DFT results

Formula  Space group  Case  Theory  Remark  Result
HgTl<sub>2</sub>Cl<sub>2</sub>  I4/mmm  -  r2SCAN  -  highest Γ-point phonon frequency of the simulation cell 182.3 1/cm
NiSnGe  F-43m  -  PBEsol  -  highest Γ-point phonon frequency of the simulation cell 209.9 1/cm; ΔE<sub>mix</sub> vs. Fm-3m NiSn<sub>2</sub> and Fm-3m NiGe<sub>2</sub> 35.10 meV atom⁻¹
LuIn3O4F4  P1  -  r2SCAN  -  highest Γ-point phonon frequency of the simulation cell 637.9 1/cm; ΔE<sub>mix</sub> vs. P21/c InOF and P21/c LuOF 11.18 meV atom⁻¹
K<sub>4</sub>Pt<sub>2</sub>SeS<sub>3</sub>  C2  -  r2SCAN  -  highest Γ-point phonon frequency of the simulation cell 335.3 1/cm; ΔE<sub>mix</sub> vs. Immm K<sub>2</sub>PtSe<sub>2</sub> and Immm K<sub>2</sub>PtS<sub>2</sub> 4.698 meV atom⁻¹
Cs<sub>2</sub>ZnCl<sub>4</sub>F  P4/mmm  -  HSE06  -  highest Γ-point phonon frequency of the simulation cell 229.4 1/cm
stannite Ag<sub>2</sub>CdSnS<sub>4</sub>  -  -  MACE-MPA-0 (machine-learned potential)  -  highest Γ-point phonon frequency of the simulation cell 303.1 1/cm
La2CrMoO8  C2  -  MACE-MPA-0 (machine-learned potential)  -  highest Γ-point phonon frequency of the simulation cell 787.9 1/cm
K<sub>2</sub>ZnSe<sub>2</sub>  Immm  -  r2SCAN  -  highest Γ-point phonon frequency of the simulation cell 196.5 1/cm
BaMgC<sub>2</sub>N<sub>4</sub>  P2/m  -  PBEsol  -  highest Γ-point phonon frequency of the simulation cell 2094 1/cm
BaSr3O4  P63/mmc  -  r2SCAN  -  highest Γ-point phonon frequency of the simulation cell 496.1 1/cm
Sr2Tl3GaP4  Cm  -  r2SCAN  -  highest Γ-point phonon frequency of the simulation cell 292.9 1/cm; ΔE<sub>mix</sub> vs. R-3m SrGa<sub>2</sub>P<sub>2</sub> and R-3m SrTl<sub>2</sub>P<sub>2</sub> 10.72 meV atom⁻¹
SnGeTe<sub>2</sub>  Pm  -  PBEsol  -  highest Γ-point phonon frequency of the simulation cell 121.1 1/cm; ΔE<sub>mix</sub> vs. R3m GeTe and R3m SnTe 25.27 meV atom⁻¹
Tl<sub>5</sub>P<sub>3</sub>S<sub>3</sub>  Pmm2  -  PBEsol  -  highest Γ-point phonon frequency of the simulation cell 314.2 1/cm
Mo<sub>2</sub>WB<sub>6</sub>  R-3m  -  PET-MAD-S 1.6 (machine-learned potential)  doubtful: the cells may differ in a second way, such as a distortion that only some of them made, so their differences needn't come from the stated change  highest Γ-point phonon frequency of the simulation cell 808.0 1/cm
Ba<sub>2</sub>Ti<sub>3</sub>O<sub>8</sub>  C2/m  -  HSE06  -  highest Γ-point phonon frequency of the simulation cell 706.3 1/cm
Bi<sub>2</sub>SO<sub>6</sub>  Ccce  -  PBEsol  -  highest Γ-point phonon frequency of the simulation cell 1096 1/cm
Ga<sub>4</sub>TeSe<sub>5</sub>  P1  -  PBEsol  -  highest Γ-point phonon frequency of the simulation cell 269.7 1/cm; ΔE<sub>mix</sub> vs. Cc Ga<sub>2</sub>Se<sub>3</sub> and Cc Ga<sub>2</sub>Te<sub>3</sub> 10.50 meV atom⁻¹; hole effective mass (harmonic mean over directions) 0.202 mₑ
GeSe  P21/m  on the lattice of GeS  r2SCAN+rVV10  -  highest Γ-point phonon frequency of the simulation cell 245.6 1/cm
KNaTeBr2Cl4  C2  -  r2SCAN+D3(BJ)-ATM  -  highest Γ-point phonon frequency of the simulation cell 266.5 1/cm; ΔE<sub>mix</sub> vs. P312 KNaTeBr<sub>6</sub> and P312 KNaTeCl<sub>6</sub> -1.222 meV atom⁻¹
Sr<sub>2</sub>AgSn  C2  -  MACE-MPA-0 (machine-learned potential)  doubtful: it relaxed to a cell whose proportions differ from the given one's by over 8%  highest Γ-point phonon frequency of the simulation cell 121.8 1/cm
Cs<sub>4</sub>CuAg<sub>3</sub>Po<sub>4</sub>  I-42m  -  r2SCAN  -  highest Γ-point phonon frequency of the simulation cell 94.75 1/cm
BiSbIn2O6  Pmn21  -  r2SCAN  -  highest Γ-point phonon frequency of the simulation cell 570.6 1/cm; ΔE<sub>mix</sub> vs. Pnma BiInO<sub>3</sub> and Pnma SbInO<sub>3</sub> 7.864 meV atom⁻¹
RbHCl2  I4/mcm  -  r2SCAN+D4  -  highest Γ-point phonon frequency of the simulation cell 877.3 1/cm
ScZn<sub>2</sub>SbS<sub>3</sub>O<sub>3</sub>  P1  -  r2SCAN  -  highest Γ-point phonon frequency of the simulation cell 583.8 1/cm
IrAsSe  P2<sub>1</sub>3  -  PBEsol  -  highest Γ-point phonon frequency of the simulation cell 278.4 1/cm
BeZn2SeS2  P3m1  -  PBEsol  -  highest Γ-point phonon frequency of the simulation cell 534.2 1/cm
MgCdZn<sub>2</sub>Te<sub>4</sub>  P-42m  -  PBEsol  -  highest Γ-point phonon frequency of the simulation cell 265.0 1/cm
AgScO2  P63/mmc  -  PBEsol  -  highest Γ-point phonon frequency of the simulation cell 671.8 1/cm
rock salt strontium oxide  -  -  r2SCAN  -  highest Γ-point phonon frequency of the simulation cell 318.3 1/cm
Cs4Cu4TeSe3  Cm  -  r2SCAN  -  highest Γ-point phonon frequency of the simulation cell 323.8 1/cm; ΔE<sub>mix</sub> vs. Cmcm CsCuSe and Cmcm CsCuTe 4.528 meV atom⁻¹
AgAuAl<sub>2</sub>S<sub>4</sub>  I-4  -  HSE06  -  highest Γ-point phonon frequency of the simulation cell 443.2 1/cm
CsLiAg<sub>2</sub>Br<sub>4</sub>  I222  -  PBE0  -  highest Γ-point phonon frequency of the simulation cell 289.2 1/cm